DFT results

With r²SCAN, we obtain for Cs₃SF in No. 221 a strong optical absorption onset E_onset at 10 μm⁻¹ of 3.278 eV, a R at 589 nm of 11.55 %, a 589 nm refractive index of 2.030, an optical constant k at λ = 589 nm of 0.000, a 193 nm refractive index of 1.481 and an optical constant k at λ = 193 nm of 0.502.
Calculations on LiAgAl₂Sn₂Se₈ in No. 44 ([001] axis strained uniaxially by +0.5%) with r²SCAN yield a strong optical absorption onset E_onset at 10 μm⁻¹ of 2.586 eV, a R at 589 nm of 25.34 %, a 589 nm refractive index of 2.985, an optical constant k at λ = 589 nm of 0.335, a 193 nm refractive index of 1.937 and an optical constant k at λ = 193 nm of 2.293.